[ωB97M(2) with measured sublimation enthalpies] reaction Co(iPr-amd)2(g) → Co(s) + 3/2 HiPr-amd(g) + 1/2 CH3CH(CH3)NCCH2(g) + 1/2 CH3CN(g) + 1/4 C2H4(g), HiPr-amd: N,N'-diisopropylacetamidine, iPr-amd: N,N'-diisopropylacetamidinate (remark: the same calculation in ωB97M-V missed its lab check): heat of reaction at 298 K (ΔH) = 0.83 eV
[CCSD(T) with measured sublimation enthalpies] WOF4 + HCOOH reaction WOF4(g) + 3 HCOOH(g) → W(s) + 3 CO2(g) + H2O(g) + 4 HF(g): heat of reaction at 298 K (ΔH) = 1.06 eV
[ωB97M-V with measured sublimation enthalpies] reaction Pt(CH3)2(cod)(g) + 10 N2H4(g) → Pt(s) + 10 HCN(g) + 9 H2(g) + 10 NH3(g), cod: 1,5-cyclooctadiene (remark: this method missed its lab check): heat of reaction at 298 K (ΔH) = -1.15 eV
[ωB97M(2) with measured sublimation enthalpies] reaction Rh(acac)3(g) + 3/2 chd(g) → Rh(s) + 3 Hacac(g) + 3/2 C6H6(g), Hacac: acetylacetone (enol), acac: acetylacetonate, chd: 1,3-cyclohexadiene (remark: the same calculation in ωB97M-V missed its lab check): heat of reaction at 298 K (ΔH) = -1.02 eV
[ωB97M(2) with measured sublimation enthalpies] reaction 6 MoF5(g) → Mo(s) + 5 MoF6(g) (remark: the same calculation in ωB97M-V missed its lab check): heat of reaction at 298 K (ΔH) = -1.54 eV
[ωB97M-V with measured sublimation enthalpies and rev-vdW-DF2's formation energy of the solid] the reaction Ti(CH3)2Cp2(g) + SiHCl3(g) + 5 H2(g) → TiSi(s) + 6 C2H4(g) + 3 HCl(g) (remark: this method missed its lab check): heat of reaction at 298 K (ΔH) = 2.91 eV
[ωB97M(2) with measured sublimation enthalpies and rev-vdW-DF2's formation energy of the solid] reaction 5 MoCl5(g) + 34/3 SiH3CH3(g) → Mo5Si3(s) + 25/3 SiCl3CH3(g) + 31/2 H2(g) + 3 CH4(g) (remark: the same calculation in ωB97M-V missed its lab check): heat of reaction at 298 K (ΔH) = -29.32 eV
[CCSD(T) with measured sublimation enthalpies and rev-vdW-DF2's formation energy of the solid] reaction Sc(N(CH3)2)3(g) + 3 [Al(CH3)2Cl]2(g) + 3 H2(g) → Al3Sc(s) + 3 Al(CH3)Cl2(g) + 3 HCN(g) + 12 CH4(g): heat of reaction at 298 K (ΔH) = 0.77 eV
[ωB97M-V with measured sublimation enthalpies and rev-vdW-DF2's formation energy of the solid] reaction Mo(C6H6)2(g) + 8/3 SiH3Cl(g) → MoSi2(s) + 2 C6H6(g) + 2/3 SiCl4(g) + 4 H2(g) (remark: this method missed its lab check): heat of reaction at 298 K (ΔH) = -3.99 eV
[ωB97M(2) with measured sublimation enthalpies and rev-vdW-DF2's formation energy of the solid] reaction Co(acac)3(g) + 1/2 Si2H6(g) → CoSi(s) + 9/2 C2H4(g) + 6 CO(g) + 3 H2(g), acac: acetylacetonate (remark: the same calculation in ωB97M-V missed its lab check): heat of reaction at 298 K (ΔH) = 6.94 eV
[ωB97M(2) with measured sublimation enthalpies and rev-vdW-DF2's formation energy of the solid] the reaction 5 Ti(N(CH3)2)4(g) + 2 Si2Cl6(g) → Ti5Si4(s) + 20 CH3NCH2(g) + 4 H2(g) + 12 HCl(g) (remark: the same calculation in ωB97M-V missed its lab check): heat of reaction at 298 K (ΔH) = 30.09 eV
[CCSD(T) with measured sublimation enthalpies] reaction Ru(Me-amd)2(CO)2(g) + 1/3 O3(g) → Ru(s) + 2 CH3NC(CH3)NCH2(g) + 2 CO(g) + H2O(g), Me-amd: N,N'-dimethylacetamidinate: heat of reaction at 298 K (ΔH) = 0.47 eV